DFT results

CClN (Pmmn) by optB88-vdW -> theoretical energy gap 5.58 eV
ZrNb$_3$Se$_8$ (R$\bar{3}$m) by HSE06 -> theoretical energy gap 0.00 eV
La$_3$AsS$_3$ (P2$_1$/m) by HSE06 -> theoretical energy gap 0.80 eV
CsCl-type RhIn (Pm-3m), -0.5% biaxial strain in the (110) plane by PBEsol -> theoretical energy gap 0.00 eV